Computed values

compound	space group	system	functional	result
TiS2	-	sheet	GGA-PBE	calculated band gap 0.73 eV
Ti₂SiGe	Pmmm, no. 47	-	GGA-PBEsol	density of states within about 0.2 eV of the Fermi level 0.586 states/eV per atom; mean Fermi velocity 3.827 10⁵ m/s
Sr₂AlNbO₆	P4/mmm, no. 123	+0.8% biaxial strain in the (001) plane	optB88-vdW	calculated smallest direct gap 0.955 eV
hcp Cd	-	-	GGA-PBEsol	resistivity times mean free path, ρλ (in the basal plane) 12.54 10⁻¹⁶ Ω m²; resistivity times mean free path, ρλ (along c) 10.88 10⁻¹⁶ Ω m²
MnPBr	Pca2₁, no. 29	spins ferromagnetic	GGA-PBEsol	magnetic moment 0.34 μB/atom
Sb₂VMoO₈	Pc, no. 7	-	PBE+U	volume 13.0 Å³/atom
CrTe₂	-	freestanding sheet, +4% uniaxial strain in its plane, at right angles to a shortest lattice vector	GGA-PBE	calculated band gap 0.00 eV
CaAuAs	P6₃/mmc, no. 194	+1% biaxial strain in the (10-10) plane	vdW-DF-cx	lowest optical phonon at the zone centre (negative if imaginary) -49.57 cm⁻¹
Ba₂ZrSnO₆	Fm-3m, no. 225	-	GGA-PBE	electron effective mass 0.46 m_e
Pb₂Sn₈Se₅Te₅	Cm, no. 8	-1.6% biaxial strain in the (001) plane	r²SCAN	volume 30.5 Å³/atom
TaSnS3Se	-	sheet, +1% biaxial strain in its plane	GGA-PBE	density of states within about 0.2 eV of the Fermi level 0.361 states/eV per atom
Hg4S2SeTe	P3m1	P3m1 order with 40% unlike pairs	PBE0	calculated band gap 0.21 eV